A Bi dopant on a Sn site (Bi_Sn) in Ca₆O₈Sn (space group Fm3̄m) (1 of 4 replaced) was studied in HSE, where its calculated widest gap near the Fermi level equals 2.043 eV, its calculated gap between filled and empty levels equals 1.085 eV, its net spin moment of the cell equals 1 μB and its largest spin moment on one atom equals 0.166 μB.
The (001) surface of KMnF3 (space group P21/m) (8.8 Å film) was studied in HSEsol (remark: not the ground state), where its largest spin moment on one atom equals 4.436 μB.
In substituting for Sn in PbSnS2 (space group R-3m) (1 in 7) was studied in HSE (remark: doubtful: it includes the strain energy of another functional's geometry), where its substitution energy equals 0.24 eV.
La3Y2Bi4Sb (space group Imm2) was studied in r²SCAN, where its density of states within about 0.4 eV of the Fermi level equals 0.128 states/eV per atom and its energy of mixing from La5Bi4Sb and Y5Bi4Sb in the Immm structure equals 20.36 meV/atom.